Calculated properties

Crystal; Space group; Method; Calculated band gap [eV]; experiment
MgMnP2O7; P-1; HSE06; 5.60; -
Pd₈Se; P-62m, no. 189; r2SCAN; 0.00; -
Hf₂CBrCl; P3m1, no. 156; HSE06; 0.00; -
fcc scandium(III) hydride; -; HSE06; 0.00; -
Ag₂Cu₃F₈; C2/m, no. 12; r2SCAN; 0.79; -
Mg₂TiO₄ (dimagnesium titanate); Pbam, no. 55; HSE06; 4.24; -
Li5PaS5; C2/m; HSE06; 3.02; -
SrHCl₃; P2₁/c, no. 14; HSE06; 6.88; -
Ca2Nb2O7; Cmc21; HSE06; 4.47; Ca2Nb2O7 (phase not stated): band gap 4.3 eV (powder)
Rb₄AgCu₃F₁₂; I4/mmm, no. 139; HSE06; 0.46; -
Na₂SbB₃O₈; P2₁/c, no. 14; r2SCAN; 4.66; -
MnTi₂Te₄; C2/m, no. 12; HSE06; 0.00; -
TlNiMo2O8; P-3m1; HSE06; 0.85; -
LaCrF₆; R-3m, no. 166; r²SCAN+U; 3.98; -
CaAgBiTe₃; P2₁/m, no. 11; HSE06; 1.45; -
PuTiO₃Cl; C2/m, no. 12; HSE06; 2.51; -